First-principles data

DFT-PBE run on In2Ga2AsN3 (Fmm2, no. 42) finished: energy of mixing from InGaN2 and InGaAs2 in the P-4m2 structure = 157.5 meV/atom